Calculated properties

HSE06 (partly with r2SCAN force constants) + T-matrix and Boltzmann transport run on 4H-SiC, Sc substitutional on C (Sc_{C}), 4H polytype, hexagonal (h) C site, charge +1, Sc relaxed off the site, like an interstitial beside a vacancy, no free-carrier scattering, 1e20 defects/cm³, 300 K, relaxation-time approximation (remark: the same calculation in r2SCAN missed its lab check on dopants that give free carriers; the defect's scattering is probably a little low; from a small supercell, whose images affect the defect strongly) finished: frequency below which phonons carry 50% of the heat = 2.4 THz, phonon mean free path ℓ at which the normalised accumulated κ is 50% = 2000 nm
HSE06 (partly with r2SCAN force constants) + T-matrix and Boltzmann transport run on ZB InP, Si substitutional on P (Si_{P}), charge -1, no free-carrier scattering, 1e20 defects/cm³, 300 K, relaxation-time approximation (remark: the same calculation in r2SCAN missed its lab check on dopants that give free carriers; the defect's scattering is probably a little low; the change in the bonds probably reaches beyond the atoms calculated) finished: frequency below which phonons carry 50% of the heat = 1.4 THz, phonon mean free path ℓ at which the normalised accumulated κ is 50% = 650 nm
PBEsol (partly with r2SCAN force constants) + T-matrix and Boltzmann transport run on corundum-type Ga2O3, F substitutional on O (F_{O}), charge +1, no free-carrier scattering, 1e20 defects/cm³, 300 K, relaxation-time approximation (remark: the same calculation in r2SCAN missed its lab check on dopants that give free carriers; the defect's scattering is probably a little low) finished: frequency below which phonons carry 50% of the heat = 2.5 THz, phonon mean free path ℓ at which the normalised accumulated κ is 50% = 65 nm
HSE06 (partly with r2SCAN force constants) + T-matrix and Boltzmann transport run on zinc-blende AlAs (F-43m), V on Al's site, neutral, 2 unpaired electrons, 1e20 defects/cm³, 300 K, relaxation-time approximation (remark: the same calculation in r2SCAN missed its lab check; leaves out scattering by the defect's spin or reorientation) finished: frequency below which phonons carry 50% of the heat = 2.0 THz, phonon mean free path ℓ at which the normalised accumulated κ is 50% = 270 nm
r2SCAN + T-matrix and Boltzmann transport run on zinc-blende GeSi, interstitial Ni atom (Ni_{i}), ordered model, neutral, 1e20 defects/cm³, 300 K, relaxation-time approximation (remark: this method missed its lab check; the real, disordered material conducts heat much less well; rough, as an atom is too loosely held to be harmonic) finished: frequency below which phonons carry 50% of the heat = 1.5 THz, phonon mean free path ℓ at which the normalised accumulated κ is 50% = 600 nm
r2SCAN + T-matrix and Boltzmann transport run on diamond-cubic Ge (Fd-3m, cubic), substitutional In (In_{Ge}), charge -1, no free-carrier scattering, 1e20 defects/cm³, 300 K, relaxation-time approximation (remark: this method missed its lab check on dopants that give free carriers) finished: frequency below which phonons carry 50% of the heat = 1.1 THz, phonon mean free path ℓ at which the normalised accumulated κ is 50% = 650 nm
PBEsol (partly with r2SCAN force constants) + T-matrix and Boltzmann transport run on zinc-blende GaP, Mg substitutional on Ga (Mg_{Ga}), charge -1, no free-carrier scattering, 1e20 defects/cm³, 300 K, relaxation-time approximation (remark: the same calculation in r2SCAN missed its lab check on dopants that give free carriers; the defect's scattering is probably a little low) finished: frequency below which phonons carry 50% of the heat = 1.7 THz, phonon mean free path ℓ at which the normalised accumulated κ is 50% = 520 nm
r2SCAN + T-matrix and Boltzmann transport run on cubic BP, interstitial As atom (As_{i}), charge -1, no free-carrier scattering, 1e20 defects/cm³, 300 K, relaxation-time approximation (remark: this method missed its lab check on dopants that give free carriers) finished: frequency below which phonons carry 50% of the heat = 2.7 THz, phonon mean free path ℓ at which the normalised accumulated κ is 50% = 540 nm
PBEsol (partly with r2SCAN force constants) + T-matrix and Boltzmann transport run on GaInZnO4 (R3m, rhombohedral), Sb substitutional on Zn (Sb_{Zn}), ordered model, charge +3, no free-carrier scattering, 1e20 defects/cm³, 300 K, relaxation-time approximation (remark: the same calculation in r2SCAN missed its lab check on dopants that give free carriers; the defect's scattering is probably a little low; the real, disordered material conducts heat much less well) finished: frequency below which phonons carry 50% of the heat = 1.3 THz, phonon mean free path ℓ at which the normalised accumulated κ is 50% = 260 nm
HSE06 (partly with r2SCAN force constants) + T-matrix and Boltzmann transport run on bixbyite In2O3 (Ia-3), As on O's site, charge +1, As relaxed off the site, no free-carrier scattering, 1e20 defects/cm³, 300 K, relaxation-time approximation (remark: the same calculation in r2SCAN missed its lab check on dopants that give free carriers; the defect's scattering is probably a little low) finished: frequency below which phonons carry 50% of the heat = 1.2 THz, phonon mean free path ℓ at which the normalised accumulated κ is 50% = 180 nm
HSE06 (partly with r2SCAN force constants) + T-matrix and Boltzmann transport run on cubic BAs (F-43m), interstitial N, charge -1, no free-carrier scattering, 1e20 defects/cm³, 300 K, relaxation-time approximation (remark: the same calculation in r2SCAN missed its lab check on dopants that give free carriers; from a small supercell, whose images affect the defect strongly; rough, as an atom is too loosely held to be harmonic; rough, as it relaxed to another structure than r2SCAN's; that move may be an artifact of one k-point; rough, as its distortion may be an artifact of one k-point) finished: frequency below which phonons carry 50% of the heat = 3.8 THz, phonon mean free path ℓ at which the normalised accumulated κ is 50% = 270 nm
r2SCAN + T-matrix and Boltzmann transport run on monoclinic HfO2 (P2_1/c, monoclinic), interstitial Ni atom (Ni_{i}), charge +2, no free-carrier scattering, 1e20 defects/cm³, 300 K, relaxation-time approximation (remark: this method missed its lab check on dopants that give free carriers; the defect's scattering is probably a little low; the host's anharmonic force constants fit less well than usual) finished: frequency below which phonons carry 50% of the heat = 2.2 THz, phonon mean free path ℓ at which the normalised accumulated κ is 50% = 41 nm
PBEsol (partly with r2SCAN force constants) + T-matrix and Boltzmann transport run on ZB InAs, P substitutional on In (P_{In}), charge +2, no free-carrier scattering, 1e20 defects/cm³, 300 K, relaxation-time approximation (remark: the same calculation in r2SCAN missed its lab check on dopants that give free carriers; the defect's scattering is probably a little low; the host's gap nearly or wholly closes in this functional) finished: frequency below which phonons carry 50% of the heat = 0.87 THz, phonon mean free path ℓ at which the normalised accumulated κ is 50% = 390 nm
PBEsol (partly with r2SCAN force constants) + T-matrix and Boltzmann transport run on β-Si3N4, Zn substitutional on Si (Zn_{Si}), charge -2, no free-carrier scattering, 1e20 defects/cm³, 300 K, relaxation-time approximation (remark: the same calculation in r2SCAN missed its lab check on dopants that give free carriers; the defect's scattering is probably a little low; may not be converged in the phonon mesh; this method makes the pure crystal's conductivity far too high) finished: frequency below which phonons carry 50% of the heat = 2.6 THz, phonon mean free path ℓ at which the normalised accumulated κ is 50% = 280 nm
HSE06 (partly with r2SCAN force constants) + T-matrix and Boltzmann transport run on wurtzite AlN (P6_3mc, hexagonal), Pb substitutional on Al (Pb_{Al}), charge -1, no free-carrier scattering, 1e20 defects/cm³, 300 K, relaxation-time approximation (remark: the same calculation in r2SCAN missed its lab check on dopants that give free carriers; the defect's scattering is probably a little low) finished: frequency below which phonons carry 50% of the heat = 7.0 THz, phonon mean free path ℓ at which the normalised accumulated κ is 50% = 40 nm
r2SCAN + T-matrix and Boltzmann transport run on wurtzite GaN, interstitial O atom (O_{i}), charge -2, no free-carrier scattering, 1e20 defects/cm³, 300 K, relaxation-time approximation (remark: this method missed its lab check on dopants that give free carriers; the defect's scattering is probably a little low) finished: frequency below which phonons carry 50% of the heat = 2.0 THz, phonon mean free path ℓ at which the normalised accumulated κ is 50% = 770 nm
PBEsol (partly with r2SCAN force constants) + T-matrix and Boltzmann transport run on zinc-blende GaAs (F-43m, cubic), interstitial W atom (W_{i}), neutral, 1e20 defects/cm³, 300 K, relaxation-time approximation (remark: the same calculation in r2SCAN missed its lab check; from a small supercell, whose images affect the defect strongly; the force constants are rough) finished: frequency below which phonons carry 50% of the heat = 1.0 THz, phonon mean free path ℓ at which the normalised accumulated κ is 50% = 220 nm
r2SCAN + T-matrix and Boltzmann transport run on C (Fd-3m, cubic), substitutional Fe (Fe_{C}), neutral, 1e20 defects/cm³, 300 K, relaxation-time approximation (remark: this method missed its lab check) finished: frequency below which phonons carry 50% of the heat = 5.9 THz, phonon mean free path ℓ at which the normalised accumulated κ is 50% = 650 nm
HSE06 (partly with r2SCAN force constants) + T-matrix and Boltzmann transport run on rutile SnO2, Ca substitutional on Sn (Ca_{Sn}), charge -2, no free-carrier scattering, 1e20 defects/cm³, 300 K, relaxation-time approximation (remark: the same calculation in r2SCAN missed its lab check on dopants that give free carriers; the defect's scattering is probably a little low) finished: frequency below which phonons carry 50% of the heat = 2.7 THz, phonon mean free path ℓ at which the normalised accumulated κ is 50% = 87 nm
HSE06 (partly with r2SCAN force constants) + T-matrix and Boltzmann transport run on diamond cubic Si, interstitial W atom (W_{i}), neutral, 1e20 defects/cm³, 300 K, relaxation-time approximation (remark: the same calculation in r2SCAN missed its lab check; from a small supercell, whose images affect the defect strongly) finished: frequency below which phonons carry 50% of the heat = 1.1 THz, phonon mean free path ℓ at which the normalised accumulated κ is 50% = 1100 nm
r2SCAN + T-matrix and Boltzmann transport run on cubic AlSb, Mg substitutional on Al (Mg_{Al}), charge -1, no free-carrier scattering, 1e20 defects/cm³, 300 K, relaxation-time approximation (remark: this method missed its lab check on dopants that give free carriers; the defect's scattering is probably a little low) finished: frequency below which phonons carry 50% of the heat = 1.4 THz, phonon mean free path ℓ at which the normalised accumulated κ is 50% = 260 nm
r2SCAN + T-matrix and Boltzmann transport run on MgO (Fm-3m, cubic), N substitutional on O (N_{O}), neutral, 1 unpaired electron, 1e20 defects/cm³, 300 K, relaxation-time approximation (remark: this method missed its lab check; leaves out scattering by the defect's spin or reorientation; the change in the bonds probably reaches beyond the atoms calculated) finished: frequency below which phonons carry 50% of the heat = 6.3 THz, phonon mean free path ℓ at which the normalised accumulated κ is 50% = 27 nm
PBEsol (partly with r2SCAN force constants) + T-matrix and Boltzmann transport run on c-BN, As substitutional on N (As_{N}), neutral, 1e20 defects/cm³, 300 K, relaxation-time approximation (remark: the same calculation in r2SCAN missed its lab check) finished: frequency below which phonons carry 50% of the heat = 11 THz, phonon mean free path ℓ at which the normalised accumulated κ is 50% = 110 nm
r2SCAN + T-matrix and Boltzmann transport run on zincite (ZnO), Zr substitutional on Zn (Zr_{Zn}), charge +2, no free-carrier scattering, 1e20 defects/cm³, 300 K, relaxation-time approximation (remark: this method missed its lab check on dopants that give free carriers; the defect's scattering is probably a little low; the change in the bonds probably reaches beyond the atoms calculated) finished: frequency below which phonons carry 50% of the heat = 2.4 THz, phonon mean free path ℓ at which the normalised accumulated κ is 50% = 53 nm